monoclinic HfO2 (P21/c), C on O's site next to interstitial H, charge +1, at a 3-fold site of O, C1 symmetry, local vibrational mode: the 3rd highest of 3, an asymmetric O-C-Hf stretch
functional: DFT (r2SCAN)
remark: its lab check passed, but had no case like this; may lie within the host's longitudinal optical band
change in harmonic vibrational frequency on ¹⁸O labelling of one ¹⁶O lying 1.53 Å from the C of the defect: -9.5 cm^-1